Simulation summary

monoclinic TiVAs₂ (P2₁/m), double counting: fixed, bands: pbesol, kelvin: 600
functional: PBEsol+DMFT at 600 K with a fixed double counting
relative DMFT spectral weight of the magnetic ions at the poorer gap edge (taken as 0 for no gap or a gap set by a wide band): 0.00 %